crystal; space group; method; upshift of the highest-wavenumber Raman line at 1% compressive linear strain [cm^-1]
Cu2BeSiSe4; Pc; DFT (r2SCAN); 22.2
BeCaGe; #109; DFT (r2SCAN); 17.8